When Pb4Sn3S5Se2 [Cm] is calculated with HSE06, the theoretical energy separation between the highest filled and lowest empty states is 0.106 eV.
When MoTa7Nb [Imm2] is calculated with r2SCAN, the average distance from Ta to its 8 nearest neighbors is 2.854 angstrom.
We ran r2SCAN+D3(BJ) on Ta2Se [P4/nmm] and found that its electronic DOS in a window of about ±0.4 eV centered on the Fermi energy is 0.561 states/eV per atom.
We ran r2SCAN+SOC on a copper-for-palladium substitution in Au3Pd3Mg [P63/m] (substitution level 1/12) and found that its electronic DOS in a window of about ±0.4 eV centered on the Fermi energy is 0.321 states/eV per atom.